First-principles data

Compound	Case	Theory	Remark	ΔEr (each adsorbed species calculated separately) [eV]
ZrBr4* → ZrBr3* + Br* on D0₂₃-ZrAl3(110), Al-terminated	-	RPBE//rev-vdW-DF2	this method puts whole depositions too far uphill	0.18
cyclo[CH(O)CH2CH2CHCHCH2CH2CH]* → cyclo[CCH(O)CH2CH2CHCHCH2CH2]* + H* on Ir(100)	-	rev-vdW-DF2	not checked against measurements	-0.98
elementary step cyclo[C(CH)CCHCHCH]_ads → cyclo[C(CH)CCCHCH]_ads + H_ads at the Al-terminated Ni2Al3(10-11) surface	-	rev-vdW-DF2	not checked against measurements	0.02
SiH2Cl2* → SiHCl2* + H* on the Si-terminated CoSi2(111) surface with 1.8 PF3/nm² preadsorbed	1.12 nm² cell	optB88-vdW//rev-vdW-DF2	not checked against measurements	-0.67